Computed values

Formula & System & Method & Remark & Result \\
\hline
polar orthorhombic (Pca21) HfO2 with Si on 6.25% of the cation sites and Ce on 6.25% of the cation sites & stress-free, one quasi-random Hf28Si2Ce2O64 cell, single domain, axis 1 the long one and 3 along the polarization as counted from fluorite & r2SCAN+rVV10 & - & e33^clamped-ion 0.53 C/m2; e33^int -2.60 C/m2; elastic stiffness coefficient C33, clamped-ion contribution 451 GPa \\
polar orthorhombic (Pca21) ZrO2 with La on 6.25% of the cation sites and compensating vacancies on 1.56% of the O sites, with the dopants filling adjacent cation planes in turn, normal to the polar phase's b axis & stress-free, Zr30La2O63 cell, single domain, axis 1 the long one and 3 along the polarization as counted from fluorite & r2SCAN+rVV10 & - & e33^clamped-ion 0.60 C/m2; e33^int -2.46 C/m2; elastic stiffness coefficient C33, clamped-ion contribution 410 GPa \\
polar orthorhombic (Pca21) HfO2 with Nd on 6.25% of the cation sites and compensating vacancies on 1.56% of the O sites & (001) film at +2% biaxial strain, one quasi-random Hf30Nd2O63 cell, single domain, axis 1 the long one and 3 along the polarization as counted from fluorite & r2SCAN+rVV10 & - & e33^clamped-ion 0.53 C/m2; e33^int -2.65 C/m2; elastic stiffness coefficient C33, clamped-ion contribution 420 GPa \\
cerium-doped ZrO$_{2}$ in the polar Pca2_1 phase, Ce on 6.25% of cation sites & (001) film, -3% biaxial strain, Zr$_{30}$Ce$_{2}$O$_{64}$ SQS cell, single domain, axis 1 = long axis, axis 3 ∥ P (fluorite reference) & r2SCAN+rVV10 & functionals disagree widely & e33^clamped-ion 0.71 C/m2; e33^int -1.45 C/m2 \\
polar orthorhombic (Pca21) ZrO2 with uncompensated vacancies on 3.12% of the O sites & (111) film at +2% biaxial strain, Zr32O62 cell, single domain, axis 1 the long one and 3 along the polarization as counted from fluorite & r2SCAN+rVV10 & - & e33^clamped-ion 0.66 C/m2; e33^int -2.59 C/m2; elastic stiffness coefficient C33, clamped-ion contribution 391 GPa \\
polar orthorhombic (Pca21) ZrO2 with Er on 12.5% of the cation sites and compensating vacancies on 3.12% of the O sites & stress-free, one quasi-random Zr28Er4O62 cell, single domain, axis 1 the long one and 3 along the polarization as counted from fluorite & r2SCAN+rVV10 & a more distorted form of the stress-free polar phase is lower & e33^clamped-ion 0.55 C/m2; e33^int -1.61 C/m2; elastic stiffness coefficient C33, clamped-ion contribution 414 GPa \\
wurtzite Al0.67Sc0.33N with La on 16.7% of the cation sites & (0001) film at +1% biaxial strain, one quasi-random Al24Sc16La8N48 cell, single domain & r2SCAN+rVV10 & - & e33^clamped-ion -0.55 C/m2; e33^int 2.83 C/m2; elastic stiffness coefficient C33, clamped-ion contribution 318 GPa \\
Ca-Hf co-doped wurtzite AlN with 16.7% Ca and 16.7% Hf on the cation sites & (0001) monodomain film, in-plane biaxial strain 0%, a single quasi-random Al$_{32}$Ca$_{8}$Hf$_{8}$N$_{48}$ configuration & r2SCAN+rVV10 & - & e33^clamped-ion -0.50 C/m2; e33^int 2.24 C/m2; elastic stiffness coefficient C33, clamped-ion contribution 373 GPa \\
wurtzite AlN doped with 33.3% La on the cation sites & (0001) monodomain film, in-plane biaxial strain -3%, a single quasi-random Al$_{32}$La$_{16}$N$_{48}$ configuration & r2SCAN+rVV10 & functionals disagree widely & e33^clamped-ion -0.83 C/m2; e33^int 1.15 C/m2 \\
germanium-doped Hf$_{0.5}$Zr$_{0.5}$O$_{2}$ in the polar Pca2_1 phase, Ge on 3.12% of cation sites & mechanically free, single Zr$_{16}$Hf$_{15}$GeO$_{64}$ SQS, monodomain, long axis as 1, polarization as 3, sign of P taken from the fluorite reference & r2SCAN+rVV10 & - & e33^clamped-ion 0.62 C/m2; e33^int -2.21 C/m2; elastic stiffness coefficient C33, clamped-ion contribution 442 GPa \\
wurtzite Al0.75Sc0.25N with Zr on 6.25% of the cation sites and compensating vacancies on 2.08% of the cation sites & (0001) film at -2% biaxial strain, one quasi-random Al32Sc12Zr3N48 cell, single domain & r2SCAN+rVV10 & - & e33^clamped-ion -0.56 C/m2; e33^int 2.81 C/m2; elastic stiffness coefficient C33, clamped-ion contribution 404 GPa \\
wurtzite GaN with Mg on 16.7% of the cation sites and Ti on 16.7% of the cation sites & stress-free, one quasi-random Ga32Mg8Ti8N48 cell, single domain & r2SCAN+rVV10 & - & e33^clamped-ion -0.89 C/m2; e33^int 2.04 C/m2; elastic stiffness coefficient C33, clamped-ion contribution 398 GPa \\
ZrO$_{2}$:Sm (Pca2₁, 12.5% cation-site substitution, 3.12% of O sites vacant for charge balance) & mechanically free, single Zr$_{28}$Sm$_{4}$O$_{62}$ SQS, monodomain, long axis as 1, polarization as 3, sign of P taken from the fluorite reference & r2SCAN+rVV10 & a more distorted form of the stress-free polar phase is lower & e33^clamped-ion 0.53 C/m2; e33^int -1.55 C/m2; elastic stiffness coefficient C33, clamped-ion contribution 411 GPa \\
wurtzite AlN with Mg on 16.7% of the cation sites and Hf on 16.7% of the cation sites & (0001) film at +1% biaxial strain, one quasi-random Al32Mg8Hf8N48 cell, single domain & r2SCAN+rVV10 & - & e33^clamped-ion -0.38 C/m2; e33^int 3.10 C/m2; elastic stiffness coefficient C33, clamped-ion contribution 382 GPa \\
HfO$_{2}$:B (Pca2₁, 6.25% cation-site substitution, 1.56% of O sites vacant for charge balance) & mechanically free, single Hf$_{30}$B$_{2}$O$_{63}$ SQS, monodomain, long axis as 1, polarization as 3, sign of P taken from the fluorite reference & r2SCAN+rVV10 & - & e33^clamped-ion 0.55 C/m2; e33^int -1.84 C/m2; elastic stiffness coefficient C33, clamped-ion contribution 465 GPa \\
polar orthorhombic (Pca21) ZrO$_{2}$ with Y on 3.12% of the cation sites and V on 3.12% of the cation sites & mechanically free, single Zr$_{30}$YVO$_{64}$ SQS, monodomain, long axis as 1, polarization as 3, sign of P taken from the fluorite reference & r2SCAN+rVV10 & - & e33^clamped-ion 0.64 C/m2; e33^int -2.45 C/m2; elastic stiffness coefficient C33, clamped-ion contribution 424 GPa \\
wurtzite GaN doped with 50% Sc on the cation sites & (0001) monodomain film, in-plane biaxial strain +2%, a single quasi-random Ga$_{24}$Sc$_{24}$N$_{48}$ configuration & r2SCAN+rVV10 & - & e33^clamped-ion -0.59 C/m2; e33^int 4.35 C/m2; elastic stiffness coefficient C33, clamped-ion contribution 304 GPa \\
HfO$_{2}$:Ca (Pca2₁, 6.25% cation-site substitution, 3.12% of O sites vacant for charge balance) & (001) film, +2% biaxial strain, Hf$_{30}$Ca$_{2}$O$_{62}$ SQS cell, single domain, axis 1 = long axis, axis 3 ∥ P (fluorite reference) & r2SCAN+rVV10 & - & e33^clamped-ion 0.49 C/m2; e33^int -2.29 C/m2; elastic stiffness coefficient C33, clamped-ion contribution 412 GPa \\
wurtzite GaN doped with 16.7% Y on the cation sites & (0001) monodomain film, in-plane biaxial strain -3%, a single quasi-random Ga$_{40}$Y$_{8}$N$_{48}$ configuration & r2SCAN+rVV10 & - & e33^clamped-ion -1.00 C/m2; e33^int 1.68 C/m2; elastic stiffness coefficient C33, clamped-ion contribution 429 GPa \\
wurtzite Al0.67Sc0.33N with Zn on 12.5% of the cation sites and compensating vacancies on 4.17% of the N sites & stress-free, one quasi-random Al26Sc16Zn6N46 cell, single domain & r2SCAN+rVV10 & - & e33^clamped-ion -0.39 C/m2; e33^int 2.90 C/m2; elastic stiffness coefficient C33, clamped-ion contribution 339 GPa \\
wurtzite AlN with Mg on 8.33% of the cation sites and Si on 8.33% of the cation sites & (0001) film at +1% biaxial strain, one quasi-random Al40Mg4Si4N48 cell, single domain & r2SCAN+rVV10 & - & e33^clamped-ion -0.36 C/m2; e33^int 2.05 C/m2; elastic stiffness coefficient C33, clamped-ion contribution 451 GPa \\
polar orthorhombic (Pca21) HfO$_{2}$ with Y on 6.25% of the cation sites and Nb on 6.25% of the cation sites & (001) film, +2% biaxial strain, Hf$_{28}$Y$_{2}$Nb$_{2}$O$_{64}$ SQS cell, single domain, axis 1 = long axis, axis 3 ∥ P (fluorite reference) & r2SCAN+rVV10 & - & e33^clamped-ion 0.58 C/m2; e33^int -2.76 C/m2; elastic stiffness coefficient C33, clamped-ion contribution 430 GPa \\
wurtzite Zn0.67Mg0.33O with Li on 8.33% of the cation sites and compensating vacancies on 4.17% of the O sites & stress-free, one quasi-random Zn28Mg16Li4O46 cell, single domain & r2SCAN+rVV10 & - & e33^clamped-ion -0.39 C/m2; e33^int 1.85 C/m2; elastic stiffness coefficient C33, clamped-ion contribution 269 GPa \\
HfO$_{2}$:Sr (Pca2₁, 3.12% cation-site substitution, 1.56% of O sites vacant for charge balance) & (001) film, +2% biaxial strain, Hf$_{31}$SrO$_{63}$ SQS cell, single domain, axis 1 = long axis, axis 3 ∥ P (fluorite reference) & r2SCAN+rVV10 & - & e33^clamped-ion 0.53 C/m2; e33^int -2.59 C/m2; elastic stiffness coefficient C33, clamped-ion contribution 422 GPa \\
wurtzite ZnO with Hf on 2.08% of the cation sites and compensating vacancies on 2.08% of the cation sites & stress-free, one quasi-random Zn46HfO48 cell, single domain & r2SCAN+rVV10 & - & e33^clamped-ion -0.63 C/m2; e33^int 2.21 C/m2; elastic stiffness coefficient C33, clamped-ion contribution 307 GPa \\
ZrO$_{2}$:Mn (Pca2₁, 3.12% cation-site substitution, 1.56% of O sites vacant for charge balance) & mechanically free, single Zr$_{31}$MnO$_{63}$ SQS, monodomain, long axis as 1, polarization as 3, sign of P taken from the fluorite reference & r2SCAN+rVV10 & - & e33^clamped-ion 0.63 C/m2; e33^int -2.10 C/m2; elastic stiffness coefficient C33, clamped-ion contribution 415 GPa \\
tellurium-doped Hf$_{0.5}$Zr$_{0.5}$O$_{2}$ in the polar Pca2_1 phase, Te on 3.12% of cation sites & mechanically free, single Zr$_{16}$Hf$_{15}$TeO$_{64}$ SQS, monodomain, long axis as 1, polarization as 3, sign of P taken from the fluorite reference & r2SCAN+rVV10 & - & e33^clamped-ion 0.65 C/m2; e33^int -1.98 C/m2; elastic stiffness coefficient C33, clamped-ion contribution 432 GPa \\
noncentrosymmetric orthorhombic Pca2₁ polymorph of ZrO$_{2}$ & (001) film, equibiaxial strain +2%, single domain, long axis labelled 1, polarization axis labelled 3 with its sense taken from the fluorite parent & r2SCAN+rVV10 & - & e33^clamped-ion 0.62 C/m2; e33^int -2.90 C/m2; elastic stiffness coefficient C33, clamped-ion contribution 407 GPa \\
Ga$_{0.75}$Sc$_{0.25}$N (wurtzite), O content 6.25% of anion sites, compensating cation vacancies 2.08% of cation sites & cell and ions relaxed to zero stress, one Ga$_{35}$Sc$_{12}$N$_{45}$O$_{3}$ SQS cell, single ferroelectric domain & r2SCAN+rVV10 & - & e33^clamped-ion -0.87 C/m2; e33^int 2.40 C/m2; elastic stiffness coefficient C33, clamped-ion contribution 369 GPa \\
w-Al$_{0.67}$Sc$_{0.33}$N with Be at 12.5% of the metal sites and charge-balancing vacancies at 4.17% of the N sites & cell and ions relaxed to zero stress, one Al$_{26}$Sc$_{16}$Be$_{6}$N$_{46}$ SQS cell, single ferroelectric domain & r2SCAN+rVV10 & - & e33^clamped-ion -0.36 C/m2; e33^int 3.16 C/m2; elastic stiffness coefficient C33, clamped-ion contribution 344 GPa \\
wurtzite Al$_{0.75}$Sc$_{0.25}$N doped with 8.33% Lu on the cation sites & cell and ions relaxed to zero stress, one Al$_{32}$Sc$_{12}$Lu$_{4}$N$_{48}$ SQS cell, single ferroelectric domain & r2SCAN+rVV10 & - & e33^clamped-ion -0.49 C/m2; e33^int 2.90 C/m2; elastic stiffness coefficient C33, clamped-ion contribution 368 GPa \\
In-Gd co-doped wurtzite AlN with 12.5% In and 12.5% Gd on the cation sites & cell and ions relaxed to zero stress, one Al$_{36}$In$_{6}$Gd$_{6}$N$_{48}$ SQS cell, single ferroelectric domain & r2SCAN+rVV10 & - & e33^clamped-ion -0.57 C/m2; e33^int 2.15 C/m2; elastic stiffness coefficient C33, clamped-ion contribution 402 GPa \\